| compound | symmetry | functional | result |
|---|---|---|---|
| α-Na$_{2}$CuP$_{2}$O$_{7}$ | - | r2SCAN shifted to the HSE06 gap | refractive index at 589 nm normal to the ab plane 1.56; index of refraction along b at a wavelength of 589 nm 1.57; refractive index for 589 nm light polarised parallel to the a-axis 1.65 |
| Mn$_{2}$Si(P$_{2}$O$_{7}$)$_{2}$ | C2/c | r2SCAN+U shifted to the HSE06 gap | refractive index at 589 nm at 18° to the c axis 1.60; RI at 589 nm (vibration direction 32° from a) 1.61; index of refraction along b at a wavelength of 589 nm 1.63 |
| Co2BaCsBr8 | P-1, triclinic | r2SCAN+U+rVV10 shifted to the HSE06 gap | refractive index at 589 nm at 41° to the c axis 1.64; refractive index at 589 nm at 56° to the c axis 1.79; RI at 589 nm (vibration direction 31° from a) 2.19 |
| C$_{14}$H$_{18}$Br$_{2}$N$_{2}$S$_{2}$ | P$\bar{1}$ | r2SCAN+rVV10 shifted to the HSE06 gap | real part of the refractive index at 589 nm with the electric field 43° off the b axis 1.62; refractive index at 589 nm at 15° to the c axis 1.90; RI at 589 nm (vibration direction 45° from a) 2.30 |
| Na$_{3}$AcSb$_{2}$Se$_{6}$ | C2/m | r2SCAN+rVV10 shifted to the HSE06 gap | refractive index at 589 nm normal to the ab plane 3.27; index of refraction along b at a wavelength of 589 nm 3.64; refractive index for 589 nm light polarised parallel to the a-axis 3.66 |
| BiAuO$_{2}$ | P2$_{1}$/m | r2SCAN shifted to the HSE06 gap | RI at 589 nm (vibration direction 11° from a) 2.57; index of refraction along b at a wavelength of 589 nm 2.85; refractive index at 589 nm at 15° to the c axis 2.92 |
| C$_{6}$H$_{14}$N$_{8}$NiO$_{2}$ | P2$_{1}$/c | r2SCAN+rVV10 shifted to the HSE06 gap | refractive index at 589 nm at 29° to the c axis 1.57; index of refraction along b at a wavelength of 589 nm 1.96; RI at 589 nm (vibration direction 36° from a) 2.17 |
| YTa3N6 | P21/m | r2SCAN shifted to the HSE06 gap | RI at 589 nm (vibration direction 32° from a) 3.38; refractive index at 589 nm at 50° to the c axis 3.85; index of refraction along b at a wavelength of 589 nm 3.86 |
| K$_{2}$RuO$_{2}$F$_{4}$ | C2/m | r2SCAN shifted to the HSE06 gap | refractive index at 589 nm at 41° to the c axis 1.62; index of refraction along b at a wavelength of 589 nm 1.64; RI at 589 nm (vibration direction 43° from a) 2.38 |
| Li$_{2}$PtO$_{3}$ (lithium platinate) | C2/m | r2SCAN shifted to the HSE06 gap | refractive index at 589 nm normal to the ab plane 2.21; index of refraction along b at a wavelength of 589 nm 2.37; refractive index for 589 nm light polarised parallel to the a-axis 2.39 |
| Cs$_{2}$BaCd$_{2}$O$_{4}$ | C2/m | r2SCAN shifted to the HSE06 gap | RI at 589 nm (vibration direction 20° from a) 1.90; index of refraction along b at a wavelength of 589 nm 1.93; refractive index at 589 nm at 61° to the c axis 2.07 |
| V$_{3}$O$_{4}$F$_{2}$ | Pmn2$_{1}$ | r2SCAN+U shifted to the HSE06 gap | refractive index for 589 nm light polarised parallel to the a-axis 3.12; index of refraction along b at a wavelength of 589 nm 3.15; refractive index along the c axis at 589 nm 2.31 |